[PET-OMat-S (machine-learned potential)] ordered Cd0.5Zn0.5S (P63mc): heat of formation = -0.70 eV atom⁻¹
[PBE] TiGeO4 (I41md): heat of formation = -2.29 eV atom⁻¹
[LDA] 3R-WS2 (R3m) (remark: doubtful: it includes the strain energy of another functional's geometry): heat of formation = -1.02 eV atom⁻¹; vs experiment: WS2 (P63/mmc): formation enthalpy = -259.41 kJ/mol (298 K)
[PBE+rVV10L] sodium silver copper chloride Na2AgCu3Cl6 (P31m) (remark: doubtful: it includes the strain energy of another functional's geometry): heat of formation = -0.86 eV atom⁻¹